When a vacuum-separated Hf₀.₅Zr₀.₅O₂ (101) slab containing 8 cation planes and constructed from the non-centrosymmetric orthorhombic structure (space group Pca2_1) (polar axis c, Hf and Zr in alternate planes, with 1 × (O replaced by N on the positive face and H⁺ added on the negative face) per 37 Å² cell) is calculated with r2SCAN+rVV10 (remark: not checked against measurements; sensitive to the arrangement of H; the k-mesh can miss a band edge), the electron affinity (polarization's positive face) is 2.48 eV. We ran one-shot HSE06 on r2SCAN+rVV10 orbitals and geometries on a vacuum-separated HfO₂ (112) slab containing 8 cation planes and constructed from the tetragonal structure (space group P42/nmc) (indexed on a 3.6 × 3.6 × 5.2 Å cell, with 1 H2O taken up on each face per 36 Å² cell) (remark: not checked against measurements; it may have no barrier to the lower form; sensitive to the arrangement of H; only metastable; the k-mesh can miss a band edge) and found that its electron affinity (from the bulk band edge, mean of both faces) is 2.20 eV. We ran r2SCAN+rVV10 on a free-standing (111) film of 3 cation layers cut from polar orthorhombic (Pca21) ZrO2 (polar axis c, with 4 H2O taken up on each face and 1 × (H⁺ taken off on the positive face and H⁺ added on the negative face) per 46 Å² cell) (remark: not checked against measurements; some molecules are loosely bound and turn easily; sensitive to the arrangement of H; the k-mesh can miss a band edge) and found that its electron affinity (polarization's positive face) is 1.80 eV and its electron affinity (polarization's negative face) is 1.08 eV.